DFT results

At the r2SCAN+rVV10 level, bis(diethylamino)silane adsorbed on a full inhibitor layer of (dimethylamino)trimethylsilane (bound by SiMe3(NMe2) → SiC5H14N* + ½ H2; 2.0 per nm²) on clean W(110) surface (1.48 nm² periodic slab model) (remark: not checked against measurements; it binds more strongly between the inhibitors) shows an E$_{ads}$ of the molecule (negative = bound) of -0.64 eV.

According to r2SCAN+rVV10, bis(ethylcyclopentadienyl)ruthenium adsorbed on a full inhibitor layer of acetylacetone (enol) (bound by Hacac → C5H7O2* + ½ H2; 3.3 per nm²) on clean Mo(110) surface (1.54 nm² periodic slab model) (remark: not checked against measurements) has an E$_{ads}$ of the molecule (negative = bound) of -0.68 eV.

According to optB88-vdW//r2SCAN+rVV10, pentakis(dimethylamido)tantalum adsorbed on a full inhibitor layer of bis(dimethylamino)dimethylsilane (bound by SiMe2(NMe2)2 + H* → SiC4H12N* + C2H7N; 2.1 per nm²), less one molecule per cell, on a-SiO$_{2}$ with an OH site density of 4.1 sites/nm² (1.45 nm² periodic slab model) (remark: not checked against measurements; one patch of a glass that a learned potential made; the reference layer relaxed to a lower form; the slab has a lower form) has an E$_{ads}$ of the molecule (negative = bound) of -1.21 eV.

According to optB88-vdW//r2SCAN+rVV10, tetrakis(ethylmethylamido)hafnium adsorbed on a full inhibitor layer of acetic acid (bound by AcOH + OH* → C2H3O2* + H2O; 6.7 per nm²), less one molecule per cell, on a-HfO$_{2}$ with an OH site density of 6.7 sites/nm² (1.19 nm² periodic slab model) (remark: not checked against measurements; crowded by its periodic images; one patch of a glass that a learned potential made) has an E$_{ads}$ of the molecule (negative = bound) of -1.15 eV.